Computed values

1. bare Ta(110), surface Ta atom (bonded to 10 Ta, and to 3 C and N of the adsorbate; 0.1 Å above the adsorbate-free surface's top heavy atom) beside intact adsorbed pyridine, coverage 0.81 per nm²: PBEsol ΔSCF on r2SCAN+rVV10 geometries (remark: its lab check passed, but had no case like this) Ta 4f7/2 binding energy (referenced to the Fermi level, calibrated to one measured line) 22.13 eV, XPS chemical shift of Ta 4f7/2 from the substrate component 0.57 eV
2. bare θ-TaN(0001), ending in Ta, surface Ta atom (bonded to 3 N, and to Si and Cl of the adsorbate; level with the adsorbate-free surface's top heavy atom) beside reacted SiMe3Cl (split into C2H6Si (on Ta), CH3 (on Ta) and Cl (on Ta)), surface concentration Γ = 1.12 nm⁻²: RPBE ΔSCF on r2SCAN+rVV10 geometries (remark: its lab check passed, but had no case like this; the surface is metastable, as it has a lower form; its calibration, in a metal, may not carry over; other products may be lower) Ta 4f7/2 binding energy (referenced to the Fermi level, calibrated to one measured line) 22.64 eV
3. uncovered (0001) face of cobalt, Ta atom (in Cl4Ta; bonded to 4 Cl, and to 2 Co of the surface) of the adsorbed product of the step TaCl5 → TaCl4* + Cl*, surface concentration Γ = 1.19 nm⁻²: RPBE ΔSCF on r2SCAN+rVV10 geometries (remark: its lab check passed, but had no case like this; its calibration, in a metal, may not carry over; the product may have lower forms; about the mean of a spin-split line; less sure for a transition metal in a compound) Ta 4f7/2 binding energy (referenced to the Fermi level, calibrated to one measured line) 23.89 eV